DFT results

compound & case & theory & remark & E_TS − E(gas-phase reactant) [eV] \\
\hline
CH3CH2OH* → CH2CH2OH* + H* on Cp-precovered Ru(0001) (1.9 Cp/nm²) & simulation cell of 1.59 nm² in the surface plane & rev-vdW-DF2 & this method missed its lab check on clean surfaces' barriers; any barrier to entering the layer is left out & 0.05 \\